Simulation summary

Q: What does r²SCAN give for trigonal Cu2LiSe2 [P-3m1]?
A: The hyperbolic spectral bandwidth Δ(ħω) is 0.40 eV and the absorptive part ε_2 of the interband dielectric function averaged from 800 to 2500 nm is 11.

Q: What does r²SCAN give for rhombohedral MnMgN2 [R-3m]?
A: The B/G is 1.26, the longitudinal elastic wave velocity (v_l) is 9.55 km/s, the shear-wave speed c_s is 5.93 km/s, the Debye velocity is 6.54 km/s, the Debye temperature T_D is 934 K and the lower limit of lattice thermal conductivity is 2.7 W/(m·K).